DFT results

TiNb2Si2 (P4/mbm), -2.25% (001) biaxial strain by optB86b-vdW → average DOS within approximately ±0.2 eV of the Fermi level 0.288 states/eV per atom
YNiAg (Pmma) by WC → average DOS within approximately ±0.2 eV of the Fermi level 0.753 states/eV per atom